Computed values

* aqueous-phase ligand substitution [Fe(H₂O)₆]²⁺ + C₃H₂O₄²⁻ → [Fe(C₃H₂O₄)(H₂O)₄] + 2 H₂O, ligand, in any protonation state: malonate: r²SCAN-D4/SMD//B3LYP-D4 with no outer waters (remark: the same calculation in ωB97M-V/SMD missed its lab check; the method's mean absolute error on like measurements is 8.8 log units) binding constant expressed as log10 K at 25 °C 13.7
* B-Ta2O5 [C2/c], As on O's site, on the 8f site with 2 Ta neighbours at a mean 1.92 Å: DD-RSH-CAM (remark: this method missed its lab check) ε(3+/−) − Ev 4.47 eV, Ec − ε(3+/−) 1.19 eV
* O₂(ads) on Ru(0001) precovered with cyclopentadienyl (Cp) groups at 1.3 per nm², 1.59 nm² cell: RPBE//rev-vdW-DF2 (remark: the same calculation in rev-vdW-DF2 missed its lab check on clean surfaces; an adsorbed state may be short-lived; it may split as it lands) energy of adsorption (negative = exothermic) -1.57 eV
* cyclo[C(C)CHCHCHCH](ads) on Mo(110): r²SCAN+rVV10//rev-vdW-DF2 (remark: the same calculation in rev-vdW-DF2 missed its lab check) ΔE_form (ref. CH₄(g) and H₂(g)) 5.60 eV